- CHCHCCHCHCHO* → CHCHCCHCHCO* + H* on Rh(100): RPBE//rev-vdW-DF2 (remark: not checked against measurements) reaction energy (each species adsorbed separately) -0.48 eV